Computed values

1. H-terminated Si(110) except at the reaction site, reaction Si4H10(g) → Si2H5* + Si2H5* (dissociative adsorption) at two bonded surface atoms (bare Si and bare Si), A = 1.25 nm² per surface cell: HSE06-D3(BJ)//r2SCAN+rVV10 with a CCSD(T) cluster correction (remark: r2SCAN+rVV10 missed its lab check on barriers; a lower path may exist; crowded by its periodic images) activation barrier relative to the adsorbed state 0.70 eV, energy of the transition state above the separated reactants -0.10 eV, reverse activation energy 2.70 eV, energetic span of the reaction path (largest rise from any state to a later one) 0.70 eV
2. sinoite (Si$_2$N$_2$O), $\mathrm{B_{Si}}$–$\mathrm{V_{N}}$ center, charge -1, spin 1/2, about C1 symmetry, nucleus: Si with 1 O at 1.62 Å and 3 N at 1.73 to 1.74 Å, 2.91 Å from the atom with the most spin: r2SCAN on HSE06 geometries (remark: this charge is never the stable one; the isotropic part lacks core polarization) isotropic part of the ²⁹Si hyperfine tensor -38.8 MHz, ²⁹Si anisotropic hyperfine parameter b (with A∥ = a + 2b) -1.92 MHz